Computed values

[DD-r2SCANH with spin-orbit coupling] tetragonal zirconium dioxide: offset of the lowest direct gap above the band gap computed with DD-r²SCANH = 0.08 eV
[DD-r2SCANH with spin-orbit coupling] SiP4SeCl2 in P2_1/c, No. 14: offset of the lowest direct gap above the band gap computed with DD-r²SCANH = 0.00 eV
[DD-r2SCANH with spin-orbit coupling] TaNb2TeIBr3Cl3 in Cm: offset of the lowest direct gap above the band gap computed with DD-r²SCANH = 0.00 eV
[DD-r2SCANH] TbInF4 in P3m1, No. 156 (remark: 4f levels left out): offset of the lowest direct gap above the band gap computed with DD-r²SCANH = 0.29 eV